Calculated properties

We ran r2SCAN meta-GGA on Ti2RuMoC4 (P2/m) and found that its ⟨d⟩ from the Ru site to its 6 NNs is 2.166 Å.
We ran DFT (PBEsol) on monoclinic RuP4 and found that its ⟨d⟩ from the Ru site to its 6 NNs is 2.371 Å.
When Nb2Ru2CN3 (P2/m) is calculated with r2SCAN meta-GGA, the ⟨d⟩ from the Ru site to its 6 NNs is 2.190 Å.